Calculated properties

tetragonal intermetallic ScTiCu2 [P4/mmm, No. 123] | PBE | bulk modulus: 106 GPa
orthorhombic sodium aluminum arsenide (Na3AlAs2) [Ibam, No. 72] | r2SCAN+rVV10 | bulk modulus: 26 GPa
orthorhombic mercury cadmium telluride (HgCdTe2) [P212121, No. 19] | r2SCAN+rVV10 | bulk modulus: 22 GPa
orthorhombic cobalt manganese fluoride (Co2MnF6) [Immm, No. 71] | r2SCAN+rVV10 | bulk modulus: 136 GPa
tetragonal sodium telluride (NaTe) [P42/mnm, No. 136] | r2SCAN+rVV10 | bulk modulus: 16 GPa
tetragonal lanthanum iridium germanide (LaIrGe) [I41md, No. 109] | r²SCAN | bulk modulus: 115 GPa
orthorhombic cerium iron boride (CeFe2B6) [Immm, No. 71] | r²SCAN | bulk modulus: 222 GPa
tetragonal GaMnPt2 | PBE | bulk modulus: 180 GPa
tetragonal copper zinc vanadium selenide (CuZnVSe4) [I-4, No. 82] | r2SCAN+rVV10 | bulk modulus: 40 GPa
AuBr [P42/ncm] | r²SCAN | bulk modulus: 11 GPa
rhombohedral LaScB2O6 [R-3, No. 148], spin polarisation off | r²SCAN | bulk modulus: 144 GPa
orthorhombic WO2Cl2 [Fmm2, No. 42], spin polarisation off | r2SCAN+rVV10 | bulk modulus: 33 GPa
orthorhombic bismuth platinum telluride (BiPt4Te3) [Imm2, No. 44] | r²SCAN | bulk modulus: 120 GPa
CsHgF3 [P63/mmc], no spin | r²SCAN | bulk modulus: 33 GPa
tetragonal ruthenium iridium silicide (Ru5IrSi4) [P4/mmm, No. 123], spin polarisation off | PBE | bulk modulus: 268 GPa
rhombohedral magnesium titanium nitride (MgTiN2) [R-3m, No. 166] | PBE | bulk modulus: 201 GPa